Computed values

crystal, symmetry, system, functional, remark, result
HfO2, Pca21, "Si on Hf's site next to interstitial O, charge -1, spin 1/2, about C1 symmetry, nucleus: Hf with 7 O at 2.03 to 2.21 Å, 3.42 Å from the atom with the most spin", PBEsol on HSE06 geometries, this charge is never the stable one; the electron may be partly the host's own, spin density integrated over the atom's Voronoi cell 0.008 electrons
zircon-type O4SiZr, -, "H_{i}–F_{O} center, charge +1, spin 1/2, about C1 symmetry, nucleus: Zr with 7 O at 2.12 to 2.49 Å and 1 F at 2.35 Å, with the most spin", DD-PBE0 on HSE06 geometries, this charge is never the stable one, spin density integrated over the atom's Voronoi cell 0.731 electrons
Ge, -, "Au_{Ge}, at the measured lattice, charge -2, spin 1/2, about Cs symmetry, nucleus: Ge with 4 Ge at 2.45 to 2.46 Å, 6.03 Å from the atom with the most spin, mean of 2 alike", hybrid DFT (HSE06), sensitive to the k-mesh, spin density integrated over the atom's Voronoi cell 0.037 electrons; integrated s spin density inside the atomic PAW sphere 0.005 electrons; net p-electron spin within the atom's projector augmented-wave sphere 0.017 electrons; atomic d spin population ρd (PAW sphere) 0.002 electrons
monoclinic ZrO2, P21/c, "Te on O's site, charge -1, spin 1/2, on the O site with 3 Zr at a mean 2.09 Å, about C1 symmetry, nucleus: Zr with 7 O at 2.06 to 2.26 Å, 3.22 Å from the atom with the most spin", r²SCAN on HSE06 geometries, -, spin density integrated over the atom's Voronoi cell 0.050 electrons
diamond cubic Si, Fd-3m, "Zn on Si's site next to interstitial Co, charge -1, spin 1, about C3v symmetry, nucleus: Si with 4 Si at 2.34 to 2.37 Å, 4.44 Å from the atom with the most spin, mean of 6 alike", r²SCAN on HSE06 geometries, -, spin density integrated over the atom's Voronoi cell 0.011 electrons
zinc-blende Si0.5Ge0.5, -, "Fe_{Si}, an ordered alloy, charge -2, spin 2, about Td symmetry, nucleus: Si with 4 Ge at 2.39 to 2.41 Å, 7.87 Å from the atom with the most spin, mean of 12 alike", PBEsol on HSE06 geometries, a mean over unlike nuclei or directions, spin density integrated over the atom's Voronoi cell 0.008 electrons
AlN, -, "V_{N}–Zn_{Al} center, charge -1, spin 1/2, about Cs symmetry, nucleus: Al with 3 N at 1.88 to 1.91 Å, with the most spin", r²SCAN on HSE06 geometries, -, spin density integrated over the atom's Voronoi cell 0.191 electrons
HfO4Si, I41/amd, "F_{O}–B_{Si} center, charge -1, spin 1/2, about Cs symmetry, nucleus: Si with 4 O at 1.65 to 1.70 Å, 2.55 Å from the atom with the most spin", DD-PBE0 on HSE06 geometries, this charge is never the stable one, spin density integrated over the atom's Voronoi cell 0.158 electrons
β-Si3N4, P63/m, "B on Si's site next to Hf on Si's site, charge 0, spin 1/2, about Cs symmetry, nucleus: Si with 4 N at 1.73 to 1.75 Å, 3.31 Å from the atom with the most spin, mean of 2 alike", DD-PBE0 on HSE06 geometries, -, spin density integrated over the atom's Voronoi cell 0.000 electrons
hexagonal La2O3, P-3m1, "Si_{La}–Ge_{La} center, charge +1, spin 1/2, about C1 symmetry, nucleus: La with 7 O at 2.33 to 2.76 Å, 3.44 Å from the atom with the most spin, mean of 2 alike", PBEsol on HSE06 geometries, this charge is never the stable one, spin density integrated over the atom's Voronoi cell 0.005 electrons
tetragonal rutile O2Sn, -, "Ir_{Sn}, charge +2, spin 1/2, about D2h symmetry, nucleus: Ir with 6 O at 1.87 to 1.95 Å, part of the defect and with the most spin", PBEsol on HSE06 geometries, -, spin density integrated over the atom's Voronoi cell 0.474 electrons
diamond (C), -, "V_{C}–Be_{C} center, charge +1, spin 1/2, about Cs symmetry, nucleus: C with 4 C at 1.54 to 1.57 Å, 2.44 Å from the atom with the most spin", r²SCAN on HSE06 geometries, may not be the lowest state of this charge, spin density integrated over the atom's Voronoi cell 0.020 electrons
θ-Al2O3, C2/m, "F on O's site next to Hf on Al's site, charge -1, spin 1/2, on the O site with 3 Al at a mean 1.83 Å and the Al site with 6 O at a mean 1.93 Å, about C1 symmetry, nucleus: Hf with 5 O at 2.07 to 2.38 Å and 1 F at 2.20 Å, part of the defect and with the most spin", r²SCAN on HSE06 geometries, -, spin density integrated over the atom's Voronoi cell 0.432 electrons
AsGa, -, "Ta_{i}, charge +1, spin 1, about C3v symmetry, nucleus: Ga with 4 As at 2.44 to 2.48 Å, 4.75 Å from the atom with the most spin, mean of 3 alike", hybrid DFT (HSE06), -, spin density integrated over the atom's Voronoi cell 0.006 electrons; atomic d spin population ρd (PAW sphere) 0.002 electrons
bixbyite In2O3, Ia-3, "Ir on In's site, charge +3, spin 3/2, on the In site with 6 O at a mean 2.18 Å, about S6 symmetry, nucleus: In with 6 O at 2.09 to 2.38 Å, 3.4 Å from the atom with the most spin, mean of 6 alike", DD-PBE0 on HSE06 geometries, -, spin density integrated over the atom's Voronoi cell 0.007 electrons
4H-CSi, -, "Re_{Si}, 4H polytype, charge 0, spin 1/2, on the hexagonal site of Si, about Cs symmetry, nucleus: Si with 4 C at 1.88 to 1.89 Å, 3.13 Å from the atom with the most spin", r²SCAN on HSE06 geometries, a mean over unlike nuclei or directions, spin density integrated over the atom's Voronoi cell 0.018 electrons
ordered Hf0.5Zr0.5O2, Pc, "Y_{Zr}–Y_{Zr} center, polar orthorhombic phase, Hf and Zr in alternate (001) planes, charge -1, spin 1/2, about C1 symmetry, nucleus: Y with 8 O at 2.15 to 3.05 Å, part of the defect, 2.4 Å from the atom with the most spin", r²SCAN on HSE06 geometries, this charge is never the stable one, spin density integrated over the atom's Voronoi cell -0.002 electrons
cubic Y2O3, Ia-3, "Ti on Y's site, charge 0, spin 1/2, on the Y site with 6 O at a mean 2.28 Å, about S6 symmetry, nucleus: Y with 6 O at 2.25 to 2.32 Å, 3.46 Å from the atom with the most spin, mean of 6 alike", r²SCAN on HSE06 geometries, -, spin density integrated over the atom's Voronoi cell 0.001 electrons
zinc-blende InP, F-43m, "In on P's site, charge +1, spin 3/2, about Td symmetry, nucleus: P with 4 In at 2.55 to 2.56 Å, 8.38 Å from the atom with the most spin, mean of 12 alike", PBEsol on HSE06 geometries, -, spin density integrated over the atom's Voronoi cell 0.018 electrons
low quartz (O2Si), -, "Zr_{Si}–B_{Si} center, charge 0, spin 1/2, about C1 symmetry, nucleus: Si with 4 O at 1.60 to 1.61 Å, 4.3 Å from the atom with the most spin", DD-PBE0 on HSE06 geometries, -, spin density integrated over the atom's Voronoi cell 0.000 electrons
OZn, -, "Ru_{Zn}, charge 0, spin 2, about Cs symmetry, nucleus: Ru with 4 O at 2.08 to 2.21 Å, part of the defect and with the most spin", r²SCAN on HSE06 geometries, -, spin density integrated over the atom's Voronoi cell 3.177 electrons
rutile TiO2, P42/mnm, "Os on Ti's site, charge 0, spin 1, about D2h symmetry, nucleus: Ti with 6 O at 1.91 to 2.00 Å, 3.59 Å from the atom with the most spin, mean of 4 alike", DD-PBE0 on HSE06 geometries, -, spin density integrated over the atom's Voronoi cell 0.022 electrons
GaN, -, "P_{N}–Mn_{Ga} center, charge +1, spin 3/2, about Cs symmetry, nucleus: Ga with 4 N at 1.92 to 1.98 Å, 2.89 Å from the atom with the most spin, mean of 2 alike", DD-PBE0 on HSE06 geometries, -, spin density integrated over the atom's Voronoi cell 0.005 electrons